Calculated properties

| crystal | space group | case | method | remark | ionization energy [eV] |
|---|---|---|---|---|---|
| monoclinic PbZnO2 | P21/m | (010) surface, t_film = 16.5 Å | HSE06+D3(BJ) | doubtful: the cells may differ in a second way, such as a distortion that only some of them made, so their differences needn't come from the stated change | 5.54 |